Crystal	Space group	Functional	Result
trigonal Ni2GaTe3	No. 164	r2SCAN+rVV10	small-sphere absorption in water over the 400–700 nm range 17 μm²/μm³; small-sphere absorption in water over the 700–1350 nm range 3.8 μm²/μm³
trigonal KBaFeF6	No. 149	r2SCAN+U	avg. Bader charge (K) 0.89 e; avg. Bader charge (Ba) 1.76 e; avg. Bader charge (Fe) 2.14 e; avg. Bader charge (F) -0.80 e